1. otherwise unpassivated GaN(10-10) surface, reaction Al(CH3)2* + H* → AlCH3* + CH4(g) (elimination from an adsorbed fragment; the group's CH3 leaves with the other site's H) at two bonded surface atoms (Ga-H and N-Al(CH3)2), 1.32 nm² surface cell: ωB97M-V//r2SCAN+rVV10 (remark: not checked against measurements; the initial surface has a lower form; the surface rearranged as it relaxed) reaction energy (to the separated products) 1.21 eV, reaction energy (to the adsorbed products, before desorption) 0.86 eV
2. Si-N bond breaking by acid hydrolysis (H3O⁺ in water, Si3N4 cluster model Si(NHSiH3)2(NH2)-NHSiH3), associative pathway, 3 additional explicit waters, etchant concentration 1 mol/L: LC-ωPBE-D3(BJ)/SMD//B3LYP-D4 (remark: this method missed its lab check; in ωB97M-V/SMD it lies below a neighboring minimum, so is no barrier from that side) Gibbs energy of the third transition state relative to the separated reactants (2 H transfers, 25 °C) 13.0 kJ/mol
3. ZnInGaO4 (#160), Co dopant on a Zn site (Co_{Zn}), ordered structural model, uncharged defects at 1 × 10²⁶ m⁻³, 3 unpaired electrons per defect, orientation-averaged: r2SCAN + T-matrix and Boltzmann transport (remark: this method missed its lab check; leaves out scattering by the defect's spin or reorientation; the real, disordered material conducts heat much less well) lattice thermal conductivity at 300 K (free paths limited by boundaries to 20 nm) 5.70 W/(m K), lattice thermal conductivity at 300 K (free paths limited by boundaries to 100 nm) 10.3 W/(m K), lattice thermal conductivity at 300 K (free paths limited by boundaries to 1000 nm) 17.2 W/(m K)
4. anatase (TiO2), Al–Y defect pair (Al_{Ti}–Y_{Ti}), charge -2, atom: Al with 6 O at 1.85 to 1.94 Å, part of the defect: HSE06 ΔSCF on r2SCAN geometries (remark: such values missed their lab check, which had only other elements) core-level Al 2p binding-energy shift (relative to Al on Ti's site at charge -1) -0.21 eV